Simulation summary

LDA run on CSe2 (Pa-3) finished: volume = 26 Å3/atom
PBEsol run on MgSi12, two-dimensional crystal finished: formation energy from the elements = 0.6 eV/atom
LDA run on C6H12AgN2O8 (No. 2), at 8 GPa (remark: doubtful: the average over energy may be far from the value at the Fermi level itself, and can even change the other way) finished: density of states within about 0.4 eV of the Fermi energy = 0.098 states/eV per atom
PBEsol run on In5GaAs2Sb4 (No. 6) finished: formation energy from the elements = 0.0 eV/atom
SevenNet-l3i5 (machine-learned potential) run on Ca4Ag3Ge (No. 166) finished: polycrystalline shear modulus in the Voigt-Reuss-Hill approximation = 18.80 GPa, Young's modulus (Voigt–Reuss–Hill average) = 48.56 GPa, elastic stiffness c11 = 65.06 GPa, elastic stiffness c12 = 27.62 GPa, elastic stiffness c13 = 23.60 GPa, elastic stiffness c33 = 70.02 GPa
PBEsol run on FeIr3 (Pm-3m), -1.6% uniaxial strain along [001] finished: net magnetic moment μ = 0.0 μ_B/atom
LDA run on Mg2SOCl2 (No. 5) finished: theoretical bandgap energy = 1.1 eV
rVV10 run on C22H12N2O2S (No. 2), at 1 GPa finished: lowest zone-center optical phonon frequency (negative if imaginary) = 40.85 cm-1
HSE06 run on CoPd3 (No. 139) (remark: doubtful: it includes the strain energy of another functional's geometry) finished: formation energy from the elements = -0.2 eV/atom
r2SCAN run on AgInCdSiSe4 (No. 82) finished: volume = 29 Å3/atom
PBEsol run on ordered Mg0.25Cd0.75Se0.25Te0.75 (No. 156) finished: extinction coefficient at 193 nm = 2.208
LDA run on C6H6Se4 (No. 4) finished: m_e* = 1.97 m_0
rVV10 run on ordered Na0.5Li0.5NbS2 (No. 164) finished: elastic stiffness c13 = 36.25 GPa, elastic stiffness c33 = 134.0 GPa, elastic stiffness c44 = 43.24 GPa, ν_H = 0.230, polycrystalline longitudinal elastic wave velocity v_l = 5.997 km s⁻¹, polycrystalline transverse sound velocity = 3.552 km s⁻¹
MACE-MPA-0 (machine-learned potential) run on PdPt5B2 (No. 71) finished: formation energy from the elements = -0.2 eV/atom
rev-vdW-DF2 run on Ge2MnTe4 (No. 166), +1% biaxial strain in the (0001) plane finished: volume = 27 Å3/atom
r2SCAN run on NbOs3 (No. 221) finished: density of states within about 0.2 eV of the Fermi energy = 0.997 states/eV per atom, average electron speed at the Fermi level = 5.119 10⁵ m/s, polycrystalline shear modulus in the Voigt-Reuss-Hill approximation = 180.1 GPa, Young's modulus (Voigt–Reuss–Hill average) = 460.1 GPa, elastic stiffness c12 = 255.4 GPa, elastic stiffness c44 = 218.8 GPa